Sb3AsNb4O16 [P1] / r2SCAN+D3(BJ) (remark: doubtful: it includes the strain energy of another functional's geometry) / formation energy -2.25 eV/atom
CdHgMg4S6 [P3m1] / PBEsol / formation energy -1.09 eV/atom
ScAuTe2 [R-3m] / LDA (remark: doubtful: it includes the strain energy of another functional's geometry) / formation energy -0.59 eV/atom
TiNbIr6 [P4/mmm] / r2SCAN / formation energy -0.74 eV/atom